Calculated properties

Task: estimate the DFT-HSE06 result for Ni2NbSi3 (space group P-4m2) (on the lattice of VNi2Si3).
Answer: mean density of states in a window of roughly ±0.2 eV centred on E_F 0.295 states/eV per atom

Task: estimate the DFT-PBEsol result for IrRh (space group P4/mmm).
Answer: mean density of states in a window of roughly ±0.2 eV centred on E_F 1.087 states/eV per atom, average Fermi velocity 6.021 10⁵ m/s, ħω_p (directional average) 9.910 eV, intraband plasma energy for polarisation parallel to the basal plane 9.996 eV, Drude plasma energy ħω_p along the c axis 9.736 eV and directionally averaged resistivity–mean free path product 3.647 10⁻¹⁶ Ω m²

Q: What does DFT-PBEsol give for AuSb (space group Cmcm)?
A: The mean density of states in a window of roughly ±0.2 eV centred on E_F is 0.374 states/eV per atom, the average Fermi velocity is 8.260 10⁵ m/s, the ħω_p (directional average) is 5.955 eV and the directionally averaged resistivity–mean free path product is 14.03 10⁻¹⁶ Ω m².

Task: estimate the mBEEF result for ordered In0.5Ga0.5S (space group I4/mcm).
Answer: mean density of states in a window of roughly ±0.2 eV centred on E_F 0.090 states/eV per atom

Q: What does AM05 give for GaTi7N2 (space group Fm-3m)?
A: The mean density of states in a window of roughly ±0.2 eV centred on E_F is 1.027 states/eV per atom.

Task: estimate the GFN1-xTB (tight binding) result for Ge3Si2C (space group I-4m2) (-0.5% biaxial strain in the (001) plane).
Answer: mean density of states in a window of roughly ±0.2 eV centred on E_F 0.051 states/eV per atom, strain-induced change in total energy 0.472 meV atom⁻¹ and mean biaxial stress (tension positive) -0.727 GPa

Task: estimate the DFT (LDA) result for Cu6Mg2C (space group Fm-3m) (remark: doubtful).
Answer: mean density of states in a window of roughly ±0.2 eV centred on E_F 0.327 states/eV per atom

Q: What does AM05 give for Pt4VMnTi2 (space group Cmmm) (remark: doubtful)?
A: The mean density of states in a window of roughly ±0.2 eV centred on E_F is 0.970 states/eV per atom, the degree of spin polarisation around E_F is -19.28 % and the max. atomic spin moment m_s is 3.318 Bohr magnetons.

Q: What does HISS+SOC give for Ga2RuHf3 (space group P4/mmm)?
A: The mean density of states in a window of roughly ±0.2 eV centred on E_F is 0.490 states/eV per atom.

Q: What does HISS give for rock-salt InAs (-2% biaxial strain in the (001) plane)?
A: The mean density of states in a window of roughly ±0.2 eV centred on E_F is 0.441 states/eV per atom, the average Fermi velocity is 8.947 10⁵ m/s, the strain-induced change in total energy is 8.940 meV atom⁻¹ and the mean biaxial stress (tension positive) is -3.464 GPa.

Task: estimate the AM05 result for SnPt2Sc (space group I4/mmm).
Answer: mean density of states in a window of roughly ±0.2 eV centred on E_F 0.502 states/eV per atom and average Fermi velocity 6.076 10⁵ m/s

Q: What does DFT-PBEsol give for PtPd2 (space group P-3m1) (+3% biaxial strain in the (0001) plane)?
A: The mean density of states in a window of roughly ±0.2 eV centred on E_F is 1.878 states/eV per atom, the average Fermi velocity is 3.118 10⁵ m/s, the strain-induced change in total energy is 25.79 meV atom⁻¹ and the mean biaxial stress (tension positive) is 8.966 GPa.

Task: estimate the r2SCAN-L result for Au2Mo (space group Fd-3m).
Answer: mean density of states in a window of roughly ±0.2 eV centred on E_F 1.129 states/eV per atom

Task: estimate the DFT-r2SCAN result for Ni2CuIn3 (space group P-3m1).
Answer: mean density of states in a window of roughly ±0.2 eV centred on E_F 0.303 states/eV per atom

Task: estimate the DFT-PBEsol result for NiAl (space group P6/mmm).
Answer: mean density of states in a window of roughly ±0.2 eV centred on E_F 0.380 states/eV per atom

Q: What does vdW-DF3-opt2 give for NiCu3La6 (space group Amm2) (+0.5% uniaxial strain along [010]) (remark: doubtful)?
A: The mean density of states in a window of roughly ±0.2 eV centred on E_F is 1.098 states/eV per atom.

Task: estimate the rVV10 result for Se (space group C2/m) (at 2 GPa).
Answer: mean density of states in a window of roughly ±0.2 eV centred on E_F 0.576 states/eV per atom and average Fermi velocity 6.339 10⁵ m/s

Task: estimate the HISS result for Sn2SiGe2 (space group R3m) (at 6 GPa).
Answer: mean density of states in a window of roughly ±0.2 eV centred on E_F 0.061 states/eV per atom

Task: estimate the DFT-HSE06 result for CuPdSr2 (space group R3m) (-3% biaxial strain in the (11-20) plane).
Answer: mean density of states in a window of roughly ±0.2 eV centred on E_F 0.555 states/eV per atom, average Fermi velocity 5.366 10⁵ m/s, strain-induced change in total energy 8.457 meV atom⁻¹ and mean biaxial stress (tension positive) -1.437 GPa

Task: estimate the DFT-HSE06 result for Nb2TiCN2 (space group P-3m1).
Answer: mean density of states in a window of roughly ±0.2 eV centred on E_F 0.361 states/eV per atom, G_H 205.0 GPa, polycrystalline Young's modulus (Hill) 506.7 GPa, stiffness matrix element C11 588.0 GPa, stiffness matrix element C12 166.5 GPa and stiffness matrix element C13 206.1 GPa

Task: estimate the DFT-HSE06 result for Ag2MgBa (space group R-3m).
Answer: mean density of states in a window of roughly ±0.2 eV centred on E_F 0.463 states/eV per atom, average Fermi velocity 7.129 10⁵ m/s, G_H 15.31 GPa, polycrystalline Young's modulus (Hill) 39.45 GPa, stiffness matrix element C11 63.37 GPa and stiffness matrix element C12 27.63 GPa

Task: estimate the vdW-DF-cx result for MgIrZn2 (space group P4/mmm).
Answer: mean density of states in a window of roughly ±0.2 eV centred on E_F 0.405 states/eV per atom and average Fermi velocity 6.763 10⁵ m/s

Task: estimate the r2SCAN+SOC result for GaSc2C (space group R3m) (on the lattice of Ti2GaC).
Answer: mean density of states in a window of roughly ±0.2 eV centred on E_F 0.528 states/eV per atom and average Fermi velocity 3.592 10⁵ m/s

Task: estimate the optB88-vdW result for WC (space group Fm-3m).
Answer: mean density of states in a window of roughly ±0.2 eV centred on E_F 0.555 states/eV per atom